With GW (G0W0 from r2SCAN), we obtain for Ga$_3$Al$_4$P$_6$As [R3m] (+3.6% biaxial strain in the (0001) plane) a computed band gap E$_g$ of 1.97 eV.

With MACE-MPA-0 (machine-learned potential), we obtain for CaGeC$_2$O$_6$ [R$\bar{3}$] a single-crystal elastic constant C44 of 27.52 GPa, a Poisson's ratio (Voigt–Reuss–Hill average) of 0.335, a polycrystalline longitudinal elastic wave velocity v$_l$ of 5.979 km s⁻¹, a transverse acoustic velocity v$_T$ in polycrystalline form of 2.978 km s⁻¹ and a θ$_D$^el of 426.7 K.

Calculations on FePdNi [I4mm] with HSE06 yield a volume of 13.0 Å³/atom.

With PBEsol, we obtain for NbFe$_2$ [Fd$\bar{3}$m] (on the lattice of LuFe2) a net spin moment of 0.98 μB/atom.

Calculations on Na4KI5 [R-3m] with r2SCAN yield an average electron effective mass of 0.30 m_0.

With HSE06, we obtain for Ac$_2$O$_3$ [P$\bar{3}$m1] (-3% biaxial strain in the (0001) plane, other dimensions held) a computed band gap E$_g$ of 5.07 eV.

With rVV10, we obtain for C$_{34}$H$_{26}$ [P$\bar{1}$] (at 1 GPa) a cell parameter a of 6.246 Å, a lattice constant b of 7.752 Å, a unit-cell edge length c of 11.23 Å, a volumetric mass density of 1.366 g/cm3, a mean NN distance of 1.131 Å and a min. H–1NN distance of 1.087 Å.

With LDA, we obtain for Co5PtAl6 [Cmmm] (remark: doubtful: it includes the strain energy of another functional's geometry) a heat of formation of -0.69 eV/atom.

With r2SCAN+SOC, we obtain for Sc$_6$CuTeSe [P$\bar{6}$] a mean density of states in a window of roughly ±0.4 eV centred on E$_F$ of 1.003 states/eV per atom.

With MACE-MPA-0 (machine-learned potential), we obtain for FeIr$_2$Al$_4$ [I4/mmm] an isotropic shear modulus μ (Hill approximation) of 91.91 GPa, a Hill Young's modulus E$_H$ of 235.1 GPa, a single-crystal elastic constant C11 of 264.3 GPa, a single-crystal elastic constant C12 of 138.4 GPa, a single-crystal elastic constant C13 of 119.3 GPa and a single-crystal elastic constant C33 of 315.1 GPa.

Calculations on Ba2Cu2Cd2Te5 [P1] with PBEsol yield a volumetric mass density of 6.299 g/cm3 and a mean NN distance of 2.800 Å.

With rVV10, we obtain for C$_3$H$_5$I$_5$NNb [Pna2$_1$] (remark: without LO-TO splitting) an ω$_{max}$(Γ) of 3034 cm-1.